Calculated properties

When AuSrP (Pmmm) is calculated with MS-PBEl, the electronic density of states near the Fermi level (within about 0.4 eV) is 0.227 states/eV per atom. We ran DFT (PBEsol) on Mn on the Ni site (next to 9 Ni and 3 Si) in Ni<sub>5</sub>Si (P-62m) (1 in every 30 substituted) and found that its electronic density of states near the Fermi level (within about 0.4 eV) is 1.227 states/eV per atom, its spin polarization near the Fermi level is -5.64 % and its maximum local spin moment is 2.827 μB.